Calculated properties

## ordered LiCl<sub>0.5</sub>I<sub>0.5</sub> [I-42d], biaxial ε<sub>∥</sub> = +3%, (001) plane
PET-OMat-S+D3(BJ) (machine-learned potential) results
energy relative to the unstrained cell: 2.122 meV/atom
mean in-plane stress, positive in tension: 0.417 GPa

## wurtzite boron nitride, uniaxial strain ∥ [11-20]: -1.5%
PET-OMat-S (machine-learned potential) results
energy relative to the unstrained cell: 3.698 meV/atom
uniaxial stress, positive in tension: -13.56 GPa

## magnesium monoxide, [001]–[110] shear strain: +1.5%
PBEsol+D3(BJ) results
energy relative to the unstrained cell: 1.274 meV/atom
shear stress: 2.271 GPa

## Sr<sub>4</sub>Sb<sub>2</sub>O [I4mm], uniaxial strain ∥ [001]: -1%
DFT (r2SCAN) results
energy relative to the unstrained cell: 0.429 meV/atom
uniaxial stress, positive in tension: -0.492 GPa

## Pb<sub>6</sub>CdSe<sub>7</sub> (lead cadmium selenide) [I4/mmm], biaxial ε<sub>∥</sub> = -1%, (110) plane
DFT-PBEsol results
energy relative to the unstrained cell: 2.585 meV/atom
mean in-plane stress, positive in tension: -1.541 GPa

## AgAlS2 [P3m1], +3% biaxial strain in the (0001) plane
DFT (r2SCAN) results
energy relative to the unstrained cell: 15.63 meV/atom
mean in-plane stress, positive in tension: 4.326 GPa

## TlInCl<sub>3</sub> (thallium indium chloride) [R3], biaxial ε<sub>∥</sub> = +1.5%, (0001) plane
DFT-PBEsol results
energy relative to the unstrained cell: 0.765 meV/atom
mean in-plane stress, positive in tension: 0.266 GPa

## ordered Mg<sub>0.75</sub>Cd<sub>0.25</sub>Te [P-43m], -1.5% strain along the [111] axis, no transverse cell relaxation
WC results
energy relative to the unstrained cell: 1.476 meV/atom
uniaxial stress, positive in tension: -0.925 GPa

## ordered In<sub>0.5</sub>Al<sub>0.5</sub>Sb [P3m1], +4.5% biaxial strain parallel to (11-20), zero out-of-plane strain
DFT-PBEsol results
energy relative to the unstrained cell: 40.15 meV/atom
mean in-plane stress, positive in tension: 4.158 GPa

## γ-caesium lead triiodide, biaxial ε<sub>∥</sub> = -0.5%, (001) plane
DFT (r2SCAN) results
energy relative to the unstrained cell: 0.164 meV/atom
mean in-plane stress, positive in tension: -0.115 GPa

## magnesium telluride [F-43m], uniaxial strain ∥ [110]: -1.2%
DFT (LDA) results
energy relative to the unstrained cell: 0.574 meV/atom
uniaxial stress, positive in tension: -0.429 GPa

## ordered ZnS<sub>0.4</sub>Se<sub>0.2</sub>Te<sub>0.4</sub> [Cm], biaxial ε<sub>∥</sub> = +2%, (001) plane
DFT (r2SCAN) results
energy relative to the unstrained cell: 5.628 meV/atom
mean in-plane stress, positive in tension: 1.880 GPa

## ordered In<sub>0.4</sub>Ga<sub>0.2</sub>Al<sub>0.4</sub>P [I-4m2], [110]–[001] shear strain: +0.75%
MACE-MPA-0 (machine-learned potential) results
energy relative to the unstrained cell: 0.203 meV/atom
shear stress: 0.377 GPa

## Ga5PAs3Sb [R3m], +0.75% uniaxial strain along [11-20]
AM05 results
energy relative to the unstrained cell: 0.371 meV/atom
uniaxial stress, positive in tension: 0.681 GPa

## ordered K<sub>0.5</sub>Na<sub>0.5</sub>PbBr<sub>3</sub> [R3], uniaxial strain ∥ [1-100]: +2.4%
BEEF-vdW results
energy relative to the unstrained cell: 0.868 meV/atom
uniaxial stress, positive in tension: 0.300 GPa

## cubic zinc monosulfide, -3% strain along the [001] axis, no transverse cell relaxation
Stillinger-Weber (force field) results
energy relative to the unstrained cell: 6.892 meV/atom
uniaxial stress, positive in tension: -4.130 GPa

## Si<sub>2</sub>CSn [Fmm2], biaxial ε<sub>∥</sub> = +1.2%, (001) plane
DFT-PBEsol results
energy relative to the unstrained cell: 3.051 meV/atom
mean in-plane stress, positive in tension: 2.291 GPa

## ordered InP<sub>0.75</sub>Sb<sub>0.25</sub> [Amm2], biaxial ε<sub>∥</sub> = +0.75%, (100) plane
r²SCAN+D4 results
energy relative to the unstrained cell: 1.082 meV/atom
mean in-plane stress, positive in tension: 0.843 GPa

## intermetallic Sc<sub>3</sub>NiCu<sub>2</sub> [Cmmm], biaxial ε<sub>∥</sub> = -3%, (001) plane
r²SCAN+rVV10 results
remark: doubtful
energy relative to the unstrained cell: 13.79 meV/atom

## ordered Ga<sub>0.75</sub>Al<sub>0.25</sub>P<sub>0.5</sub>Sb<sub>0.5</sub> [Cmm2], uniaxial strain ∥ [001]: +3%
r²SCAN+rVV10 results
energy relative to the unstrained cell: 5.534 meV/atom
uniaxial stress, positive in tension: 2.491 GPa

## intermetallic Ta<sub>2</sub>CoAl<sub>3</sub> [R-3m], +1% strain along the [11-20] axis, no transverse cell relaxation
EAM (force field) results
remark: doubtful: it relaxed to a cell whose proportions differ from the given one's by over 8%
energy relative to the unstrained cell: 0.800 meV/atom
uniaxial stress, positive in tension: 1.596 GPa

## WC-type zirconium monotelluride, uniaxial strain ∥ [11-20]: -1.5%
CHGNet 0.3.0 (machine-learned potential) results
remark: doubtful: it relaxed to a cell whose proportions differ from the given one's by over 8%
energy relative to the unstrained cell: 1.198 meV/atom
uniaxial stress, positive in tension: -0.976 GPa

## ordered In<sub>0.25</sub>Ga<sub>0.5</sub>Al<sub>0.25</sub>Sb [I-4], uniaxial strain ∥ [110]: +3%
r²SCAN+SOC results
energy relative to the unstrained cell: 6.415 meV/atom
uniaxial stress, positive in tension: 2.213 GPa

## B2PAs [I-42d], -4.5% uniaxial strain along [110]
PET-MAD-S 1.6 (machine-learned potential) results
energy relative to the unstrained cell: 28.11 meV/atom
uniaxial stress, positive in tension: -16.37 GPa

## K<sub>2</sub>YO<sub>6</sub>I [Fm-3m], biaxial ε<sub>∥</sub> = +3%, (001) plane
DFT (r2SCAN) results
energy relative to the unstrained cell: 21.40 meV/atom
mean in-plane stress, positive in tension: 7.556 GPa

## Ag<sub>2</sub>TeI<sub>4</sub> [I4/m], biaxial ε<sub>∥</sub> = +0.8%, (100) plane
DFT (r2SCAN) results
energy relative to the unstrained cell: 0.429 meV/atom
mean in-plane stress, positive in tension: 0.221 GPa

## Mg<sub>2</sub>CuAlSe<sub>4</sub> (magnesium copper aluminum selenide) [I-42m], +3% biaxial strain parallel to (100), zero out-of-plane strain
DFT-PBEsol results
energy relative to the unstrained cell: 15.58 meV/atom
mean in-plane stress, positive in tension: 3.311 GPa

## tetragonal WO3 [P4/ncc], -1.5% uniaxial strain along [110]
PET-OMAD-S (machine-learned potential) results
energy relative to the unstrained cell: 2.247 meV/atom
uniaxial stress, positive in tension: -3.610 GPa

## beta1-Cu3Al [Fm-3m], +1.5% uniaxial strain along [111], other dimensions held
EAM (force field) results
energy relative to the unstrained cell: 2.260 meV/atom
uniaxial stress, positive in tension: 3.706 GPa

## MgHgBeS<sub>3</sub> (magnesium mercury beryllium sulfide) [Imm2], biaxial ε<sub>∥</sub> = -3%, (001) plane
r²SCAN+rVV10 results
energy relative to the unstrained cell: 9.573 meV/atom
mean in-plane stress, positive in tension: -2.563 GPa

## intermetallic YAg<sub>2</sub>Zn<sub>2</sub> [I4/mmm], biaxial ε<sub>∥</sub> = +1.2%, (110) plane
PET-OMat-S (machine-learned potential) results
energy relative to the unstrained cell: 2.240 meV/atom
mean in-plane stress, positive in tension: 1.497 GPa

## CaMg2Sb2 [P-3m1], +1.5% uniaxial strain along [11-20]
DFT-PBEsol results
energy relative to the unstrained cell: 1.287 meV/atom
uniaxial stress, positive in tension: 1.000 GPa